DFT results

- HfRh3H (#221): HSE06 calculated band gap 0.00 eV
- SrRuIrB2 (#119): r²SCAN formation energy -0.55 eV per atom
- KHgAsO4 (#82): r2SCAN + SOC valence spin splitting 62 meV, conduction spin splitting 0.00 meV
- CsRbZn2As2 (P-3m1): HSE06 calculated least direct gap 1.11 eV, calculated band gap with spin-orbit coupling 1.03 eV
- SrAg3In (#74): r²SCAN volume 24.3 Å³ per atom
- Ba6SbS2Cl3 (#12): r2SCAN+rVV10 electrons per atom (filled shells, S 3p) 5.4, band centre from the Fermi level (filled shells, S 3p) -4.00 eV, electrons per atom (filled shells, Cl 3p) 5.8, band centre from the Fermi level (filled shells, Cl 3p) -6.60 eV
- SrRu2GeN (Cmcm): r²SCAN reflectance (450 nm) 52 %, reflectance (550 nm) 52 %, reflectance (633 nm) 52 %, reflectance (650 nm) 53 %
- Zr2Ni3Ge (#194): r²SCAN electrons per atom (filled shells, Ge 4p) 3.3, band centre from the Fermi level (filled shells, Ge 4p) -4.09 eV
- C13H14BClN4O4 (#2): r2SCAN+rVV10 volume 9.7 Å³ per atom
- Ni3Cu (#59): r²SCAN electrons per atom (filled shells, Ni 3d) 8.8, band centre from the Fermi level (filled shells, Ni 3d) -2.07 eV, electrons per atom (filled shells, Cu 3d) 9.7, band centre from the Fermi level (filled shells, Cu 3d) -3.04 eV
- Nb3PN (Cmcm): r²SCAN permittivity at 633 nm (ε1) -3.6, permittivity at 633 nm (ε2) 19
- Na2CO3 (sodium carbonate) (#12): GW (G0W0 from r2SCAN) calculated least direct gap 8.06 eV, quasiparticle weight at valence top 0.81, quasiparticle weight at conduction bottom 0.88
- RbNaIrBr6 (#149): r2SCAN+rVV10 energy above hull 104 meV/atom, cohesive energy 2.99 eV/atom, density 4.19 g/cm³, formation energy with spin-orbit coupling -0.959 eV/atom
- YMnW2O8 (P1): r2SCAN+U energy above hull 70 meV/atom, density 7.05 g/cm³
- ZrGeTe3Se (#36): HSE06 calculated band gap 0.62 eV
- La3Y2Au3 (#71): r²SCAN unscreened plasma energy of free electrons 3.45 eV, least unscreened plasma energy over polarisations 2.37 eV, lowest plasmon 11.20 eV, plasmonic quality −ε1/ε2 at 633 nm 0.18, sunlight absorbed by an opaque piece 39 %, daylight through a 10 nm film 26 %
- SrGaAlS4 (#125): r2SCAN shifted to the HSE06 gap refractive index at long wavelengths 2.14, electronic permittivity 4.58, refractive index at 589 nm 2.21, birefringence at long wavelengths 0.108, birefringence at 589 nm 0.122, Abbe number 23
- Zr5CN4 (#166): r²SCAN shear modulus 163 GPa, Young's modulus 404 GPa, Poisson ratio 0.24, density 7.09 g/cm³, hydrostatic bulk modulus 255 GPa, universal anisotropy index 0.19
- TiV2Se4 (#12): r²SCAN mean Bader basin volume (Ti) 10.1 Å³, mean Bader basin volume (V) 11.2 Å³, mean Bader basin volume (Se) 26.6 Å³
- Nd2US5 (Pnma): r²SCAN mean Bader basin volume (Nd) 18.7 Å³, mean Bader basin volume (U) 18.8 Å³, mean Bader basin volume (S) 25.4 Å³
- olshanskyite (Ca2[B3O3(OH)6](OH)·3H2O): r2SCAN + SOC valence spin splitting 0.00 meV, valence spin splitting coefficient α 0.00 eV Å, conduction spin splitting 0.00 meV, conduction spin splitting coefficient α 0.00 eV Å
- RbAgSrI4 (#11): r2SCAN+rVV10 field gradient Vzz (Rb) -2.22 ×10²¹ V/m², field gradient's asymmetry (Rb) 0.40, quadrupole coupling size (Rb) 7.18 MHz, highest NQR line (Rb) 3.69 MHz, field gradient Vzz (Ag) -1.81 ×10²¹ V/m², field gradient's asymmetry (Ag) 0.83
- Ni2PdF6 (#136): r2SCAN+U electrons per atom (filled shells, Ni 3d) 8.1, band centre from the valence band top (filled shells, Ni 3d) -2.58 eV, electrons per atom (filled shells, Pd 4d) 8.3, band centre from the valence band top (filled shells, Pd 4d) -1.59 eV, electrons per atom (filled shells, F 2p) 5.7, band centre from the valence band top (filled shells, F 2p) -4.12 eV
- BaCaHgP2 (#36): r2SCAN+rVV10 field gradient Vzz (Ba) 4.97 ×10²¹ V/m², field gradient's asymmetry (Ba) 0.89, quadrupole coupling size (Ba) 28.4 MHz, highest NQR line (Ba) 15.9 MHz, field gradient Vzz (Ca) 1.13 ×10²¹ V/m², field gradient's asymmetry (Ca) 0.47